Formula, Space group, System, Functional, Remark, Result
CaLi2SiTe4, I-42m, -, PET-OMat-S (machine-learned potential), -, lowest optical phonon at the zone centre (negative if imaginary) 52.82 cm⁻¹
Nb5W, P4/mmm, -, PBEsol, -, volume 17 Å³/atom
Y2Ir6B, "Fm-3m, No. 225", biaxially strained by -2% in the (001) plane, PBEsol, -, volume 15 Å³/atom
ordered W0.5Mo0.5S0.25Se1.75, "P3m1, No. 156", biaxially strained by +1.5% in the (0001) plane, rev-vdW-DF2, -, computed band gap 0.3 eV
ordered TaSe0.25S2.75, "Pm, No. 6", biaxially strained by +2% in the (010) plane, r2SCAN, -, density of states within about 0.4 eV of the Fermi level 0.177 states/eV per atom
AgCu2Al3, "P-3m1, No. 164", -, r2SCAN, -, volume 14 Å³/atom
Hf2PtS2Se4, "Cm, No. 8", -, HSE06+D3(BJ), -, mean electron mass 1.32 m_e
ZrPtS4, P2/m, +1% uniaxial strain along [001], PET-OMat-S+D3(BJ) (machine-learned potential), -, "energy relative to the unstrained cell 0.519 meV/atom; uniaxial stress, positive in tension 0.817 GPa"
Sc4Pt3Zn, "P4/mmm, No. 123", biaxially strained by -0.8% in the (001) plane, PBEsol, -, "density of states within about 0.2 eV of the Fermi level 0.599 states/eV per atom; mean in-plane stress, positive in tension -1.598 GPa"
LiCoN, Pmn21, +1.5% biaxial strain in the (010) plane, MACE-MPA-0 (machine-learned potential), -, volume 10 Å³/atom
BaMgZn2, "R3m, No. 160", -2% axial strain in the [0001] direction, r2SCAN, doubtful, energy relative to the unstrained cell 1.702 meV/atom
Sr2BiNbO6, "C2/m, No. 12", lattice parameters set to Ba2BiNbO6 values, PBEsol, -, bulk modulus 102 GPa
Pb5SnSe6, "P-3m1, No. 164", -, r2SCAN, -, computed smallest direct gap 0.459 eV
PdNi2Ag2In, P3m1, on the lattice of PdNi2Cu2In, WC, -, density of states within about 0.2 eV of the Fermi level 0.517 states/eV per atom
C26H12Br4FeO2S12, "C2/c, No. 15", biaxially strained by +1% in the (001) plane, r2SCAN+D3(BJ), -, longest distance from H to its first shell of neighbours 1.083 Å
Y6In3O2, "I4/mmm, No. 139", -, MS-PBEl, -, density of states within about 0.4 eV of the Fermi level 0.520 states/eV per atom
Ru2NiCu5, "C2/m, No. 12", -, r2SCAN, -, lattice constant a 5.445 Å; lattice constant b 8.563 Å; lattice constant c 4.885 Å; density 9.903 g/cm³; mean distance to the nearest neighbour 2.443 Å; β of the conventional cell 121.6 °
C4Br2F6Te, "C2/c, No. 15", -, rVV10, -, computed smallest direct gap 2.246 eV
Zr4InGaC2, R-3m, -, PET-MAD-S 1.6 (machine-learned potential), -, lowest optical phonon at the zone centre (negative if imaginary) 52.04 cm⁻¹
ordered Cs0.5Rb0.5BrI2, "R-3m, No. 166", -, LDA, -, elastic Debye temperature 114.4 K
CsPCl6, "F-43m, No. 216", -, HSE06, -, bulk modulus 5 GPa
TlSbF8, Amm2, -, PBEsol, -, energy of formation -2.0 eV/atom
NpPd2Si2, "I4/mmm, No. 139", -, PBEsol, not the ground state, density of states within about 0.2 eV of the Fermi level 1.829 states/eV per atom; spin polarisation near the Fermi level 61.58 %; largest spin moment on one atom 3.411 μB
SmAgPb, "P63mc, No. 186", [1-100]–[0001] shear strain: +1.5%, PBEsol, -, net moment 1.9 μB/atom